With rev-vdW-DF2, we obtain for the band of the rock of CH3 bonded to N (the higher in wavenumber of 2 such; one mode per cell) at the reacting site after the step SiMe3(NMe2) → SiMe3* + NMe2* on bare monoclinic HfO2(-111) (1.3 nm² cell) (remark: not checked against measurements; the product may have lower forms) a per-cell infrared absorption intensity for light polarized normal to the surface of 5.5 km/mol.